Computed values

cubic KClO₄ was studied in r²SCAN+rVV10, where its shear modulus equals 12 GPa and its Young's modulus of elasticity equals 30 GPa.